At the r2SCAN+rVV10 level, a surface Cl atom (bonded to Al; level with the surface's top heavy atom; one of 7 alike) of chlorinated α-Al2O3(0001), with 5.1 terminal Cl and 5.1 bridging OH per nm² shows a bond length d(Cl-Al) of 2.09 Å.